Calculated properties

Hf₂ZrCN [R3m] by DFT (PBEsol) => V/N 14 Å^3/atom